formula  case  functional  remark  quadrupole coupling C_Q of ⁶⁷Zn [MHz]
amorphous InGaZnO4  Zn atom (bonded to 4 O; 3.95 Å from the defect) at an O vacancy holding one H (charge +1; as H on metal; the missing O was bonded to 1 In, 1 Ga and 1 Zn; nearest metals Zn at 2.0 Å, Ga at 2.0 Å, In at 2.5 Å, Ga at 2.7 Å and Ga at 3.1 Å)  HSE06 on r2SCAN geometries  such values missed their lab check; a learned potential made the glass  29.1